Simulation summary

At the r2SCAN level, ErFeC2 (Amm2) shows a formation energy of -0.31 eV per atom. According to r2SCAN, SrCo2ThO6 (P1) has a computed band gap of 0.51 eV.